| formula | symmetry | system | theory | remark | result |
|---|---|---|---|---|---|
| monoclinic ZrO2 | P21/c | Co on Zr's site, charge +1, spin 2, about C1 symmetry, nucleus: O with 1 Co at 1.92 Å and 2 Zr at 2.08 to 2.09 Å, 1.92 Å from the atom with the most spin | r2SCAN on HSE06 geometries | a lower, rearranged state exists; the ground state is unsure; in a test radical the isotropic part was over 25% off the all-electron value | ¹⁷O Fermi contact term -1.42 MHz; ¹⁷O anisotropic hfi parameter (A∥ − a)/2 2.32 MHz |
| elementary step SiHCl3* → SiHCl2* + Cl* on NiSi2(111) (Si termination) with CO pre-adsorbed at 7.8 per nm² | - | A = 1.15 nm² | RPBE//rev-vdW-DF2 | the layer has a lower arrangement that the search missed; the surface itself rearranges; counts from the reactant's rearranged layer; the top may be too high, as its layer is in a higher form than the reactant's; the layer is metastable; the barrier may be too low, as DFT didn't follow the whole path | energy of the activated complex relative to the reactant in the gas phase 1.20 eV |
| diffusion of the interstitial C along the coincidence interface of Al3Sc(111) with Ru(0001) | - | domain matching at 3:13 surface unit cells, 16.1° twist, Ru carrying strains of 2.7% and 2.7% | RPBE | the same calculation in r2SCAN missed its lab check; an idealized interface | segregation energy relative to the same defect in bulk Al3Sc (negative = favourable) -0.54 eV |
| W replacing Cu at the coincident-site interface formed by Al-terminated θ-CuAl2(001) and O-terminated α-quartz SiO2(0001) | - | solute occupying the most open Cu site, one per 1.08 nm², surface cells matched 3:5, rotated by 15°, SiO2 strained 3.5% and -0.4% | r²SCAN | not checked against measurements; an idealized interface, with no sites tried inside the SiO2; the partner has distorted | bulk-to-segregation-site energy difference for the solute, substitutional in bulk CuAl2 as reference (negative = exothermic segregation) -0.72 eV |
| GaN | - | iron replacing gallium next to the nitrogen self-interstitial, charge 0, spin 2, about Cs symmetry, nucleus: Ga with 4 N at 1.86 to 1.92 Å, 3.49 Å from the atom with the most spin | r2SCAN on HSE06 geometries | - | ⁶⁹Ga quadrupolar coupling constant C_Q 26.3 MHz; site spin magnetisation (Voronoi-cell integration) -0.002 electrons |
| bilayer of ZrSSe (S-Zr-Se from the bottom) in AbC CbA stacking | - | stacking notation starts at the bottom, capitals mark anions | rev-vdW-DF2 | not checked against measurements | electrostatic potential jump from the vacuum below to the vacuum above -130.1 mV |
| gaseous InMe2(AsH3) | - | name: (arsine)dimethylindium | G0W0@ωB97X-D3(BJ)//ωB97X-D3(BJ) | not checked against measurements | negative of the energy of occupied level 13 relative to vacuum, counted from the highest, degenerate levels grouped 23.2 eV; negative of the energy of occupied level 14 relative to vacuum, counted from the highest, degenerate levels grouped 23.4 eV |
| ordered Hf0.5Zr0.5O2 | Pc | strontium replacing hafnium next to tungsten replacing hafnium, polar orthorhombic phase, Hf and Zr in alternate (001) planes, charge -2, spin 1, about C1 symmetry, nucleus: O with 1 W at 2.07 Å, 1 Hf at 2.13 Å and 1 Zr at 2.15 Å, 2.07 Å from the atom with the most spin | HSE | the sign means little, as η is near 1 | C_Q(¹⁷O) 2.71 MHz; EFG asymmetry (V_xx − V_yy)/V_zz 0.93 |